Computed values

r²SCAN+rVV10 predicts that the reaction Ti-O + H2O → Ti-OH + H-O of one molecule with one Ti-O bond in TiO2 with an amorphous structure (at one 1.92 Å bond picked as typical, with the attacked Ti bonded to 6 O, and the leaving O to 3 Ti at angles of 97° and 155° to the bond, with the molecule beside it, before it reacts) (remark: a learned potential made the glass; other bonds change too) has a d(Ti–O) between the attacked and leaving atoms of 2.03 angstrom, a Ti–O distance (attacked atom to the molecule's O) of 2.05 angstrom, a r(O_mol···H_transferred) of 1.03 angstrom and a distance between the leaving-group oxygen and the transferring hydrogen of 2.38 angstrom.